Calculated properties

the gas-phase reaction SiMe2(OH)2 → SiMe(OH)2 + Me by PBE0-D3(BJ) → interatomic distance from silicon to the carbon atom of the leaving ligand in the reactant 1.856 Å, summed Wiberg-Mayer bond order to the departing ligand 0.84, k_rel (relaxed force constant) of the bond undergoing dissociation 303 N/m, net charge on the dissociating ligand in the undissociated reactant from Bader analysis -0.70 e, vertical electronic dissociation energy (unrelaxed fragments) 439 kJ mol⁻¹
hydrogen–iridium neutral-atom pair in isolation, head-on impact, CM-frame energies, lowest electronic state obtained by scalar-relativistic MP2 (remark: not checked against measurements) → distance of closest approach at 300 eV 0.3728 Å, distance of closest approach at 1000 eV 0.2243 Å, distance of closest approach at 3000 eV 0.1307 Å
anatase-phase TiO2 in which 1 Ga and 1 Ta replace Ti atoms in a cell of 16 formula units, lowest-energy atomic arrangement found, Pmm2 after optimization at zero stress, referred to ideal anatase axes a ≤ b by DFT-LDA (remark: the same calculation in PBEsol on the r2SCAN+rVV10 structure missed its lab check) → high-frequency dielectric constant along a 6.58, high-frequency dielectric constant along b 6.56, optical dielectric constant along the c axis 6.00
reaction MoF* → Mo* + F* on Mo(110) precovered with 10.7 F per nm², supercell area of 1.12 nm² by RPBE//rev-vdW-DF2 (remark: the layer has a lower arrangement that the search missed; the saddle has no imaginary mode on a rigid slab; the layer rearranges into a higher form than its reference, and a lower one may exist) → difference in gas-referenced transition-state energy between the covered and clean surfaces (covered − clean) 0.75 eV
loss of one H atom from adsorbed NH2 to the Ni/Si-terminated NiSi(111) surface, leaving NH* and H* by r2SCAN+rVV10//rev-vdW-DF2 (remark: the same calculation in rev-vdW-DF2 missed its lab check) → transition-state energy relative to the adsorbed reactant 0.93 eV
dissociative attachment process e + MoSCl3 → S⁻ + MoCl3 in the gas phase by B2GP-PLYP-D3(BJ)//ωB97X-D3(BJ) (remark: not checked against measurements) → thermochemical threshold Eth(0 K) 2.42 eV
gas-phase DI process e⁻ + W(CO)(N2) → 2e⁻ + W(N2)⁺ + CO by r2SCAN-D4//ωB97X-D3(BJ) (remark: not checked against measurements; a ground state's spin is unsure) → thermochemical threshold Eth(0 K) 9.00 eV
amorphous 10:1:1 indium-gallium-zinc oxide, O atom (bonded to 3 In and 1 Zn at 2.04 to 2.26 Å), defect-free, melt-quenched sample 4 by r2SCAN meta-GGA (remark: such values missed their lab check; a learned potential made the glass) → ¹⁷O NMR quadrupolar coupling parameter C_Q 1.68 MHz, EFG asymmetry parameter η 0.73
a C dangling bond (backed by three Si) near the interface of SiO2 on the polar faces of 4H-SiC (model 4), 0.8 Å into the 4H-SiC from interface 2, the C face, (000-1), of 4H-SiC against SiO2, total charge 0, reaction: C• + H2 → C-H + H by RPBE (remark: one path at one site in one model; the products have a lower arrangement; the same calculation in HSE06 missed its lab check) → energy of the final state with respect to the neutral dangling bond plus free H2 0.92 eV
β-trisilicon tetranitride (space group P6_3/m, hexagonal), C at an interstitial site (C_i), +3 charge state, S = 1/2, symmetry close to Cs by DD-PBE0 on HSE06 geometries → net unpaired spin on all carbon atoms combined 0.55 electrons, net unpaired spin on all nitrogen atoms combined 0.34 electrons, net unpaired spin on all silicon atoms combined 0.11 electrons
originally bare AlN(10-10) in which 3.2 N per nm² were replaced by 3 Cl apiece, removal of one surface atom as AlCl3(g), 0.93 nm² supercell by RPBE//r2SCAN+rVV10 (remark: not checked against measurements; an upper bound) → E_removal (easiest site found, any ligands from the surface) 1.14 eV
subsurface interstitial N under the ferromagnetic Co(0001) surface, areal nitrogen concentration 2.1 nm⁻², lowest-energy configuration with the atom in the first 2.15 Å below the surface by rev-vdW-DF2 → signed vertical distance of N above the clean slab's top atoms -0.77 Å, nearest N–Co separation 1.81 Å, QTAIM charge of N -1.07 e, change in the slab's magnetic moment -2.0 μB